DFT results

compound & symmetry & functional & result \\
\hline
YbPd2Al3 & P6/mmm & r2SCAN & average QTAIM atomic volume of Yb 16.3 Å3; average QTAIM atomic volume of Pd 27.9 Å3; average QTAIM atomic volume of Al 11.2 Å3 \\
Zr2AuIn & P4/mmm & r2SCAN & average QTAIM atomic volume of Zr 16.6 Å3; average QTAIM atomic volume of Au 24.3 Å3; average QTAIM atomic volume of In 25.4 Å3 \\